Within r2SCAN+rVV10, polar orthorhombic Hf₀.₅Zr₀.₅O₂ (space group 29) with cation-site Sr at 3.12% and compensating O vacancies on 1.56% of the O sublattice ((001) layer under equibiaxial strain of -1%, one Zr₁₆Hf₁₅SrO₆₃ special quasi-random cell, domain-wall-free switching through Pbcm with oxygen displaced across the cation layers) is found to have a volume per cation site (at the transition state) of 32.83 Å³ and a calculated band gap (at the transition state) of 3.9 eV.
Within r2SCAN+rVV10, scandium and vanadium co-doped o-HfO₂ (Pbcn), dopant contents 3.12% Sc and 3.12% V of cation sites (stress-free, Hf₃₀ScVO₆₄ SQS supercell, one configuration) is found to have a volume per cation site of 36.14 Å³.
Ca/Nb co-substituted wurtzite GaN with cation-site fractions of 16.7% Ca and 8.33% Nb (0 GPa, one Ga₃₆Ca₈Nb₄N₄₈ quasirandom supercell, lowest of the unconstrained ferroelectric switching paths found, 48 formula units) was studied in r2SCAN+rVV10, where its volume per cation site (at the transition state) equals 25.36 Å³, its c/a ratio (at the transition state) equals 1.621 and its calculated band gap (at the transition state) equals 1.6 eV.
Within r2SCAN+rVV10, GaN with 16.7% cation-site Sb doping in the layered-hexagonal (h-BN-type) phase, layers held planar (stress-free, Ga₄₀Sb₈N₄₈ SQS supercell, one configuration) is found to have a volume per cation site of 25.26 Å³ and a c/a ratio of 1.648.
Within r2SCAN+rVV10, wurtzite Zn0.67Mg0.33O with S on 4.17% of the anion sites (stress-free, one quasi-random Zn32Mg16O46S2 cell, uniform polarization reversal through the layered hexagonal structure) is found to have a volume per cation site (at the transition state) of 22.92 Å³, a c/a ratio (at the transition state) of 1.296 and a calculated band gap (at the transition state) of 1.8 eV.
Within r2SCAN+rVV10, aluminum and phosphorus co-doped o-HfO₂ (Pbcn), dopant contents 9.38% Al and 9.38% P of cation sites (stress-free, Hf₂₆Al₃P₃O₆₄ SQS supercell, one configuration) is found to have a volume per cation site of 33.15 Å³.
polar orthorhombic (Pca21) Hf0.5Zr0.5O2 with Mg on 6.25% of the cation sites and Nb on 12.5% of the cation sites (stress-free, one quasi-random Hf13Zr13Nb4Mg2O64 cell, uniform polarization reversal through the tetragonal structure) was studied in r2SCAN+rVV10 (remark: the tetragonal structure is distorted), where its volume per cation site (at the transition state) equals 33.37 Å³ and its calculated band gap (at the transition state) equals 3.4 eV.
Zn/Sn co-substituted wurtzite AlN with cation-site fractions of 8.33% Zn and 8.33% Sn (stress-free, single Al₄₀Zn₄Sn₄N₄₈ special quasirandom structure, collective polarization reversal through the hexagonal-BN-like intermediate) was studied in r2SCAN+rVV10, where its volume per cation site (at the transition state) equals 20.52 Å³, its c/a ratio (at the transition state) equals 1.290 and its calculated band gap (at the transition state) equals 2.5 eV.
Within r2SCAN+rVV10, antipolar Pbca-ZrO₂ with 12.5% of the host cations replaced by gallium and 3.12% of the oxygen sites left vacant to compensate (epitaxially strained to the (111) plane of the polar phase at -2% biaxial strain, in its own lowest-energy orientation, single Zr₂₈Ga₄O₆₂ SQS) is found to have a volume per cation site of 32.71 Å³ and a mean in-plane stress (positive if tensile) of -4.2 GPa.
polar orthorhombic ZrO₂ (space group 29) with cation-site La at 6.25% and compensating O vacancies on 1.56% of the O sublattice ((111) layer under equibiaxial strain of 0%, one Zr₃₀La₂O₆₃ special quasi-random cell, domain-wall-free switching through Pbcm with oxygen displaced across the cation layers) was studied in r2SCAN+rVV10, where its volume per cation site (at the transition state) equals 34.02 Å³ and its calculated band gap (at the transition state) equals 3.8 eV.
Within r2SCAN+rVV10, La-doped wurtzite Zn₀.₆₇Mg₀.₃₃O with La on 8.33% of cation sites and charge-compensating vacancies on 4.17% of cation sites (stress-free, single Zn₂₆Mg₁₆La₄O₄₈ special quasirandom structure, collective polarization reversal through the hexagonal-BN-like intermediate) (remark: includes an atom's hop to another site) is found to have a volume per cation site (at the transition state) of 23.70 Å³, a c/a ratio (at the transition state) of 1.312 and a calculated band gap (at the transition state) of 2.0 eV.
zinc-blende Al₀.₆₇Sc₀.₃₃N co-doped with 8.33% Zn on the cation sublattice and 8.33% O on the anion sublattice (stress-free, Al₂₈Sc₁₆Zn₄N₄₄O₄ SQS supercell, one configuration) was studied in r2SCAN+rVV10, where its volume per cation site equals 23.45 Å³.